[PET-OMAD-S (machine-learned potential)] TaSiC2 (#156), neutral point defect V_Si (site 4 of 4), 48-atom simulation cell, with respect to the elemental phases: defect formation energy = 7.25 eV
[DFT (LDA)] FeCoTe2 (P-4m2), sheet, 1 layer (remark: doubtful): cleavage energy = 0.52 J/m2
[r2SCAN+rVV10] TiSi (Cmmm), (010) surface, 8.2 Å film (remark: doubtful: it includes the strain energy of another functional's geometry): surface energy = 1.43 J/m2
[MACE-MPA-0 (machine-learned potential)] ordered Ge0.75Si0.25 (#186), neutral point defect Ge_i, in the germanium-rich limit, using a cell of 32 atoms: defect formation energy = 2.50 eV
[DFT-PBE] NbWMo(010) slab (#42), d_slab = 6.8 Å (remark: doubtful: it includes the strain energy of another functional's geometry): surface energy = 2.90 J/m2
[DFT (r2SCAN)] Pb3Se2Te(010) slab (#11), d_slab = 6.6 Å (remark: doubtful: it includes the strain energy of another functional's geometry): surface energy = 0.48 J/m2
[PET-OMAD-S (machine-learned potential)] indium bismuthide(11-20) slab (#194), d_slab = 6.5 Å: surface energy = 0.42 J/m2
[DFT-PBEsol] ordered Sc0.8Al0.2N (#139): lowest optical phonon at the zone centre (negative if imaginary) = 59.63 cm⁻¹
[PBEsol+D3] MgSiP2O8 (#38), neutral point defect V_P (site 1 of 2), 24-atom simulation cell, with respect to the elemental phases (remark: doubtful: it includes the strain energy of another functional's geometry): defect formation energy = 8.65 eV
[revPBE] barium aluminum tantalate (#123), neutral point defect V_Al, 40-atom host supercell: net spin moment of the cell = 3 μB, largest spin moment on one atom = 0.350 μB
[DFT-PBE] CoNi3Ge2Si2 (#6): volume = 12.8 Å³/atom
[DFT (r2SCAN)] ilmenite cadmium titanate(10-11) slab, d_slab = 13.0 Å: surface energy = 1.21 J/m2
[DFT (r2SCAN)] Al2InGaTe3Se(010) slab (#71), d_slab = 8.8 Å: density of states within about 0.2 eV of the Fermi level = 0.395 states/eV per atom
[hybrid DFT (HSE06)] alpha-quartz GeO2 (P3121), (0001) surface, 5.7 Å film: electron affinity = 5.80 eV
[RPBE] cotunnite-type lead fluoride(010) slab, d_slab = 7.7 Å (remark: doubtful: it includes the strain energy of another functional's geometry): surface energy = 0.07 J/m2
[HSE06@PBE] zincblende gallium phosphide(110) slab, d_slab = 5.8 Å: calculated band gap = 1.14 eV; vs lab value: bulk GaP (zincblende, F-43m): band gap = 2.25 eV (300 K)
[HSE06@PBE] potassium hexafluorobromate(11-20) slab (#148), d_slab = 7.6 Å: calculated band gap = 5.22 eV
[GFN1-xTB (tight binding)] Si3CGe2 (P3m1): density of states within about 0.4 eV of the Fermi level = 0.107 states/eV per atom
[PBE0@PBE] ordered Sr0.5Ca0.5H2(100) slab (#31), d_slab = 5.6 Å: calculated smallest direct gap = 5.062 eV
[MACE-MPA-0 (machine-learned potential)] NiCr2Te4 (#12): volume = 23.0 Å³/atom
[DFT (LDA)] cupric oxide(101) slab (#131), d_slab = 10.0 Å: mean distance to the nearest neighbour = 1.854 Å, distance between the film's outermost nuclei = 8.449 Å, shortest distance between two atoms = 1.802 Å
[HSE06@PBE] litharge (lead(II) oxide), two-dimensional (2D) nanosheet, 2-layer: electron affinity = 2.16 eV
[DFT-PBEsol] ilmenite zinc metastannate(0001) slab, d_slab = 14.3 Å: electron affinity = 5.48 eV
[PET-OMat-S (machine-learned potential)] calcium carbide-II (#15), point defect P_C, substitution level 1/16: substitution energy = 0.93 eV